Q: What does r2SCAN give for Pd3Cu4Ag (space group I4/mmm)?
A: The interband contribution to ε2 at 0.5 eV is 20, the interband contribution to ε2 at 0.75 eV is 29, the interband contribution to ε2 at 1 eV is 40, the interband contribution to ε2 at 1.25 eV is 34, the interband contribution to ε2 at 1.5 eV is 26 and the interband contribution to ε2 at 2 eV is 16.

Task: estimate the r2SCAN+rVV10 result for C2H6MgO6 (magnesium formate dihydrate) (space group Pbca).
Answer: hole effective mass along [010] 2.5 m₀, c-axis hole effective mass 11 m₀ and effective hole mass parallel to a 24 m₀

Q: What does r2SCAN+rVV10 give for RbK2Tl3I6 (space group C2/m)?
A: The electron band mass is 0.45 m₀.

Q: What does r2SCAN+rVV10 give for AgCd3Br8 (space group C2/m)?
A: The average net Bader charge per Ag atom is 0.67 e, the average net Bader charge per Cd atom is 1.08 e and the average net Bader charge per Br atom is -0.49 e.

Task: estimate the r2SCAN+U+rVV10 result for Na2BaMnI6 (space group R3).
Answer: E_hull 75 meV per atom, theoretical density 4.24 g/cm³ and DFT+SOC formation energy -1.380 eV per atom

Q: What does r2SCAN give for La2Fe2Co15 (space group R-3m)?
A: The formation energy per atom is -0.01 eV per atom.

Q: What does r2SCAN give for La3IrAl3Ge2 (space group P-62m)?
A: The density of states at the Fermi energy is 0.27 per eV per atom.

Task: estimate the r2SCAN result for CaCu9Al4 (space group I4/mcm).
Answer: number of 3d electrons per copper atom in filled states 9.7, occupied Cu 3d band center relative to the Fermi level -3.36 eV, number of 3p electrons per aluminum atom in filled states 2.8 and occupied Al 3p band center relative to the Fermi level -3.36 eV